First-principles data

compound, system, theory, remark, filled Kohn-Sham level of H relative to the conduction band minimum (charge -1) [eV]
interstitial H in non-crystalline In-La oxide of metal ratio In:La = 5:1, mean over sites, HISS, "a learned potential made the glass; leaves out levels buried in the valence band, so may be too shallow", -2.73
interstitial H in non-crystalline In-Ti oxide of metal ratio In:Ti = 5:1, mean over sites, HSE06 (relaxed in HSE06), "a learned potential made the glass; probably too shallow; leaves out levels buried in the valence band, so may be too shallow", -2.29
interstitial H in amorphous In2O3 (in cells of 150 atoms), mean over sites, HISS, "a learned potential made the glass; leaves out levels buried in the valence band, so may be too shallow", -2.21
interstitial H in amorphous Ga-Sn-Zn oxide (Ga:Sn:Zn = 1:2:4), mean over sites, HSE06 (relaxed in HSE06), "a learned potential made the glass; probably too shallow; leaves out levels buried in the valence band, so may be too shallow", -2.09